Hf2SnBiSb2 (Cm) / r²SCAN / average distance from Sb to its 5 nearest neighbors 3.034 angstrom / average distance from Bi to its 5 nearest neighbors 3.009 angstrom